First-principles data

GaZr₂Si₃ (Pmma), (1 1 0) slab
functional: r2SCAN
surface energy: 1.8 J/m²

MnFeCo2 (P4/mmm)
functional: r2SCAN
energy of formation: -0.2 eV per atom

K2CN2 (C2/m)
functional: HSE06
calculated least direct gap: 4.61 eV

ScSBr (Pmmn), S-site vacancy
functional: the study of a defect in HSE06 (with r2SCAN+rVV10's lattice and size correction)
defect's donor level by HSE06, below the conduction-band bottom: 0.61 eV
distance of the S vacancy's deepest level from a band edge, by HSE06: 1.11 eV

TiGeO₄ (P2/c), neutral O-site vacancy
functional: r2SCAN
change of the net moment by a vacancy: 0.00 μB

NiSmSb₂ (P4/nmm), (0 0 1) slab
functional: RPBE
adsorption energy of whole CO in RPBE: -0.66 eV

ZnBi₁₂O₂₀ sillenite
functional: r2SCAN+rVV10
remark: the magnetic order is undecided
net moment: 0.0 μB per atom

hollandite iridium oxide
functional: r2SCAN
mean surface energy of the equilibrium shape: 1.21 J/m²
flatness of the equilibrium shape: 1
elongation of the equilibrium shape: 1.39
formation energy of a 5 nm particle: -0.665 eV per atom